- CsRb3Te2 (P-4m2): SevenNet-l3i5+D3(BJ) (machine-learned potential) bulk modulus 12 GPa
- Li2CrOF5 (Cm): PET-OMat-S (machine-learned potential) bulk modulus 41 GPa
- MgAl2Se4 (P-42m): rev-vdW-DF2 bulk modulus 42 GPa
- ScHfZr2 (P4/mmm): DFT-PBEsol bulk modulus 89 GPa
- Ni2PdO4 (Cmmm): DFT-PBEsol (remark: not the ground state) bulk modulus 109 GPa
- In2Ga2STe2Se (Pm): rVV10 bulk modulus 26 GPa
- MgCd2Hg2Se5 (Imm2): DFT-PBEsol bulk modulus 51 GPa
- LiAgS (Cmme): MACE-MPA-0 (machine-learned potential) bulk modulus 37 GPa